Crystal; Symmetry; Case; Functional; Remark; Result
diffusion of the Si self-interstitial along the coincidence interface of tetragonal MoSi2(110) with β-Si3N4(0001); -; 3:1 supercell match, relative rotation 29.9°, with the strain (3.1% and 2.8%) applied to Si3N4; RPBE; "the same calculation in r2SCAN missed its lab check; an idealized interface"; defect segregation energy with respect to bulk MoSi2 (negative = bound) -5.20 eV
fluorine substituting for oxygen in amorphous indium gallium zinc oxide (In:Ga:Zn = 2:1:3); -; O site originally coordinated by two Zn at 1.94 and 1.97 Å and two In at 2.12 and 2.27 Å; HISS; "a learned potential made the glass; not checked against measurements; one site in one model"; Fermi level, counted upwards from the conduction band minimum, at which the ion takes two electrons and parts into a neutral O vacancy and a distant ion (charge +1) 0.28 eV
interstitial H near the interface of ZrO2/SiO2 on Si(001); -; interface 2, first SiO2/ZrO2 contact, site 0.7 Å inside a-SiO2, coordinated by 1 O at q = +1, by 2 Zr at q = -1; hybrid DFT (HSE06); "one site in one model; its depth differs with its charge; this method missed its lab check; includes rebonding"; configuration-coordinate difference ΔQ between the +1 and -1 charge states 11.7 amu^½ Å
gaseous CuF(NH2); -; name: amidofluorocopper; binary-encounter-Bethe (BEB) theory on G0W0 levels//ωB97X-D3(BJ); not checked against measurements; "maximum total electron ionization cross section σ_max 7.34 Å²; electron energy at which the ionization cross section peaks 116 eV"
Cl interstitial in an amorphous In-Ga mixed oxide (In:Ga = 1:2 by moles of metal); -; at a site where it rests at charge -1 as a chloride ion, with Cl bonded to Ga at 2.18 Å, Fermi level at the conduction band minimum, against ½Cl2; DD-PBE0; "a learned potential made the glass; not checked against measurements; one site in one model; includes a lasting rearrangement of the glass"; E^f (q = -1) -1.14 eV
monoclinic HfO2; P21/c; In on Hf's site next to Si on Hf's site, charge 0, spin 1/2, about C1 symmetry, nucleus: O with 1 Si at 1.73 Å and 1 Hf at 2.22 Å, with the most spin; PBEsol on HSE06 geometries; a lower, rearranged state exists; "isotropic ¹⁷O hyperfine constant A_iso -45.6 MHz; anisotropic ¹⁷O hyperfine coupling constant b (A∥ = a + 2b) -72.7 MHz; CQ(¹⁷O) 7.54 MHz; net spin within the atom's Voronoi cell 0.460 electrons"
α-cristobalite SiO2(101) surface with 4.9 single silanol groups per nm²; -; "O atom (in Cl2H2O2V; bonded to H and V; accepting an H bond from O; one of 2 alike) of the adsorbed product of the step O-VOCl2* + H2O → O-VCl2(OH)2* (earlier: VOCl3 binds at O-H and loses Cl as HCl), 0.61 nm⁻² coverage"; r2SCAN on r2SCAN+rVV10 geometries; the product may have lower forms; "ground-state Bader charge of O -1.13 e; net Bader charge of the core-ionized oxygen atom, core-hole charge included -0.78 e; core-hole-induced increase in the adsorbate's Bader electron count (overestimates CT) 0.20; highest minus lowest initial-state O 1s core-level shift (CLS) among like atoms 0.28 eV"
monoclinic zirconium dioxide; -; Ti–O defect pair (Ti_Zr–O_i), charge +1, spin 1/2, about C1 symmetry, nucleus: Zr with 8 O at 2.10 to 2.37 Å, 2.2 Å from the atom with the most spin; DD-PBE0 on HSE06 geometries; "the isotropic part is numerically unsure by about 3 MHz; the isotropic part lacks core polarization"; ⁹¹Zr Fermi contact term A_iso 8.41 MHz
FSG (SiOF) with 7 at.% F (modeled as Si36F8O68); -; reaction Si-F + H2S → Si-SH + HF of one molecule with one Si-F bond, at one 1.58 Å bond picked as typical, with the attacked Si bonded to F at 1.58, O at 1.60, O at 1.60 and O at 1.62 Å, and the leaving F to 1 Si, at the transition state; r2SCAN+rVV10; the glass is a bond-switching model; "attacked-Si Bader charge 3.15 e; Bader charge on the leaving F atom -0.78 e; Bader charge of the molecule-derived S -0.44 e; QTAIM charge of the transferred H atom 0.50 e"
single Si vacancy in the near-interface region of Al2O3 on (001)-oriented Si; -; on the Si side, 4.6 Å from interface 1 (Al2O3 on the top (001) face of Si), site with 4 Si nearest neighbors; hybrid DFT (HSE06); one site in one model; "total spin moment in charge state 0 0.00 μB; shortest Si···Si separation across the vacancy, charge state 0 2.69 Å"
chlorinated α-Al2O3(0001), with 5.1 terminal Cl and 5.1 bridging OH per nm²; -; "surface Cl atom (bonded to Al; accepting an H bond from O; 0.2 Å below the adsorbate-free surface's top heavy atom) beside the adsorbed product of the step O-H* + SiH(NMe2)3 → O-SiH(NMe2)2* + HNMe2, 0.73 nm⁻² coverage"; PBEsol ΔSCF on r2SCAN+rVV10 geometries; "its lab check passed, but had no case like this; the product may have lower forms"; Cl 2p3/2 binding energy (referenced to the vacuum level of the adsorbate-free surface, calibrated to one measured line) 205.19 eV
Al(CH3)3 adsorbate on the aluminum-terminated (110) face of Al3Ti already covered by 17.1 additional aluminum atoms per square nanometer; -; 1.4 nm² of surface per periodic cell; rev-vdW-DF2; this method missed its lab check on clean surfaces; chemisorption or physisorption energy (negative if bound) -0.70 eV
clean Ru(0001) single-crystal surface; -; ordered monolayer of the thiol C18H38S (R-SH → RS* + ½ H2, R = octadecyl), 3.97 molecules per square nanometre, with 1 in the computational cell; BEEF-vdW on rev-vdW-DF2 geometries; not checked against measurements; "reaction energy per molecule relative to the uncoated surface and gas-phase molecules (negative = favorable) -2.88 eV; work function of the unfunctionalized surface 5.23 eV"
single C adatom on clean ZrN(100); -; -; rev-vdW-DF2; "the same calculation in r2SCAN+rVV10 missed its lab check on barriers; the program warned about an electronic state"; surface migration energy by the hopping mechanism, easiest direction 1.937 eV
[Ca(C4H5O6)(H2O)7]+ in water; -; "square antiprismatic, singlet, ligand bound by 1 carboxyl O, protonated at alcohol O ×2 and carboxyl O; ligand, in any protonation state: L-tartrate"; B3LYP-D4/C-PCM with no outer waters; -; "bond length r(Ca–O) to the ligand's carboxyl group 2.405 Å; d_min(Ca–OH2) 2.463 Å; maximum Ca–O(water) bond length 2.525 Å"
H loss from adsorbed cyclo[CH2CH2CH2CH2CH2] to give adsorbed cyclo[CH2CH2CH2CH2CH] and adsorbed H on Sc/Si-terminated ScSi(010) (axes ordered c < a < b); -; -; r2SCAN+rVV10//rev-vdW-DF2; the same calculation in rev-vdW-DF2 missed its lab check; "ETS − EIS, with the adsorbed reactant as initial state 1.13 eV; apparent activation barrier, referenced to the gas-phase reactant 0.52 eV"
HBr* → Br* + H* elementary step on the (110) facet of ZrAl3 in the D0₂₃ structure (Al termination); -; -; harmonic transition-state theory on RPBE//rev-vdW-DF2; -; "log10 of the forward rate coefficient in s⁻¹ at 200 °C 12.0; log10 of the forward rate coefficient in s⁻¹ at 300 °C 12.1; log10 of the forward rate coefficient in s⁻¹ at 400 °C 12.1; log10(k_rev/s⁻¹) at 300 °C, per site at unit coverages -2.8; common logarithm of the reaction probability per molecule striking the surface from the gas at 300 °C -2.4"
uncovered (110) face of molybdenum; -; band of the Al-C stretch of CH3 bonded to Al (one mode per cell) at the reacting site after the step AlMe3 → AlMe2* + Me*, cell covering 1.1 square nanometres; rev-vdW-DF2; the product may have lower forms; mean internuclear distance r of the bonds taking part in the stretch 1.973 Å
cubic Sc2O3; Ia-3; interstitial W; hybrid DFT (HSE06); "a lower state may be missing; spin-orbit coupling matters here, and is left out; less sure for a partly filled d or f shell; an unsure finite-size correction; the host's gap may be too narrow; this method missed its lab check"; "E(6+/5+) - E_VBM 1.65 eV; E_CBM - E(6+/5+) 4.06 eV"
monoclinic gallium(III) oxide; -; Ga-site Rh (RhGa), charge +1, spin 1/2, on the Ga site with 6 O at a mean 2.00 Å, about Cs symmetry, nucleus: O with 2 Ga at 1.86 to 1.98 Å and 1 Rh at 1.97 Å, 1.97 Å from the atom with the most spin, mean of 2 alike; r2SCAN on HSE06 geometries; in a test radical the isotropic part was over 25% off the all-electron value; "isotropic ¹⁷O hyperfine constant A_iso -9.02 MHz; anisotropic ¹⁷O hyperfine coupling constant b (A∥ = a + 2b) -9.55 MHz"
NH2NH adsorbed on the MeCp-precovered Ir(211) surface (1.6 MeCp/nm²); -; 1.82 nm² of surface per periodic cell; RPBE//rev-vdW-DF2; "the same calculation in rev-vdW-DF2 missed its lab check on clean surfaces; the clean surface's cell may differ in width"; change in adsorbate binding energy from the clean surface (positive = weakened, negative = strengthened) 0.22 eV
W_2 cluster supported on bare rutile TiO2(110); -; most stable structure located, not reacted with the substrate; r2SCAN+rVV10; "this method missed its lab check; rests on an intact structure that is metastable against reacting with the surface; depends on the slab's thickness"; "Eb = [n E_adatom/slab − E_cluster/slab − (n − 1) E_slab]/n 0.84 eV; ΔE for detaching one adatom to infinite separation on the surface 1.68 eV; per-atom energy with the bulk metal as zero 3.59 eV; per-atom atomisation energy of the adsorbed cluster into gas-phase atoms, leaving the clean slab 4.76 eV"
reaction AlH(CH3)2I* + Cu* → AlH(CH3)I* + Cu(CH3)* on Al/Cu-terminated η2-CuAl(001) (axes b < c < a); -; -; harmonic transition-state theory on optB88-vdW//rev-vdW-DF2; the same calculation in rev-vdW-DF2 missed its lab check on barriers; "log10 of the forward rate constant in s⁻¹ at 200 °C, per site at unit coverages 3.3; log10 of the forward rate constant in s⁻¹ at 300 °C, per site at unit coverages 4.8; log10 of the forward rate constant in s⁻¹ at 400 °C, per site at unit coverages 5.9; log10(k_rev/s⁻¹) at 300 °C, per site at unit coverages 1.9"
CH3 on EtCp-precovered Rh(111) (1.9 EtCp/nm²); -; 1.57 nm² of surface per periodic cell; r2SCAN+rVV10//rev-vdW-DF2; "the same calculation in rev-vdW-DF2 missed its lab check on clean surfaces; the slab's lower magnetic state isn't used"; chemisorption or physisorption energy (negative if bound) -1.92 eV
trimolybdenum silicide; Pm-3n; unsupported (100) film with a thickness of 0.18 nm, made, 1 atomic layer, both faces Mo/Si-terminated, T = 300 K, current along the more conductive in-plane <100> axis; PBEsol on rescaled r2SCAN geometries; "not checked against measurements; partly reconstructed from the ideal cut; functionals differ widely on its moments; very sensitive to the Fermi level"; "ballistic conductance per unit width 1.22 G₀/nm; ballistic conductance per unit cross-sectional area 0.517 ×10¹⁵ S/m²; per-area ballistic conductance ratio (G/A)/(G/A)_bulk 0.637; conductivity relative to bulk at the same constant relaxation time 0.586"
amorphous Si2N2O with surface concentrations [NH2] = 1.7 nm⁻², [OH] = 3.4 nm⁻² and [NH] = 3.4 nm⁻²; -; etch step (*N)(*O)2Si(NH2) + HF(g) + HF(g) → (*O)2SiF(NH2) + *NH + HF(g) (HF breaking the Si-N back bond, with a second HF as the proton's relay), at the Si atom initially bonded to two O (1.63, 1.64 Å) and two N (1.71, 1.72 Å), 1.72 Å bond cleaved, 1.18 nm² surface cell; r2SCAN+rVV10; "this method missed its lab check on barriers; a higher saddle may lie on the way; its edge-sharing tetrahedra may be unusually reactive; one patch of a glass that a learned potential made; one site of one small amorphous model; the saddle covers only part of the step; the surface is metastable, as it has a lower form"; "activation energy from the adsorbed state 1.11 eV; TS energy relative to isolated reactants -0.71 eV; reverse activation energy from an intermediate 0.71 eV; overall Ea (max. rise from any state to a later one, incl. desorption) 1.26 eV"
a-GaZnO (Ga:Zn = 1:5); -; "O atom (neighbours Zn at 1.80 Å (which has 3 O), Ga at 1.91 Å (4 O), Zn at 2.08 Å (4 O); 2.21 Å from the defect) at an O vacancy (charge +2; the missing O was bonded to 1 Ga and 3 Zn; nearest metals Ga at 2.0 Å, Zn at 2.1 Å, Zn at 2.6 Å, Zn at 2.7 Å and Ga at 3.2 Å)"; LAK with a full core hole on r2SCAN geometries; "such values missed their lab check; a learned potential made the glass"; "O K-edge XAS onset shift vs. the same atom in the defect-free structure -0.26 eV; shift of the intensity-weighted mean energy of the O K-edge absorption vs. the same atom with the defect absent 0.20 eV"
cubic gallium(III) phosphide; -; Ga-site Mn (MnGa), charge 0, spin 2, about C3v symmetry, nucleus: Ga with 4 P at 2.33 to 2.36 Å, 3.9 Å from the atom with the most spin, mean of 6 alike; r2SCAN on HSE06 geometries; "the isotropic part lacks core polarization; in a test radical the isotropic part was over 25% off the all-electron value"; "Fermi contact term for ⁶⁹Ga 18.9 MHz; Ga-69 dipolar hyperfine constant A_dip (A∥ = A_iso + 2A_dip) 1.03 MHz"
Si(001) with an overlayer of Si2N2O; -; "O atom (bonded to 2 Si at 1.58 to 1.61 Å with an angle of 147°; 3.0 Å from the defect's centre; 2.6 Å into the amorphous Si2N2O from the interface) at a Si dangling bond (backed by two N and one O) with added F (charge 0; 3.2 Å into the amorphous Si2N2O from the interface) in a stack"; HSE06 ΔSCF; "atoms' shifts narrowly missed their lab check; one small model of the interface"; ΔEB(O 1s) relative to the same atom in the defect-free system -0.20 eV
the gas-phase protolysis VCl4 + N2H4 → V(NH2NH)Cl3 + HCl; -; -; CCSD(T)//ωB97X-D3(BJ); "the same calculation in ωB97M-V missed its lab check on activation energies; its basis overbinds saddles with such heavy atoms, so the barrier is probably too low"; enthalpy of activation at 298 K (doublet pathway, from separated reactants) -22.7 kJ/mol
the gas-phase dissociation GeMe3(NiPr2)⁺ → GeMe2(NiPr2) + CH3⁺; -; -; ωB97M-V//ωB97X-D3(BJ); not checked against measurements; ΔE of dissociation at 0 K 6.06 eV
initially bare GaAs(110), after adsorbing 22.2 F per nm²; -; reaction HF(g) → F(surface) + 1/2 H2(g), 1.35 nm² cell; r2SCAN+rVV10; "this method missed its lab check on metals; a rebuilt layer, which a real surface needn't reach"; ΔEr averaged over coverage from 0 to this value -0.62 eV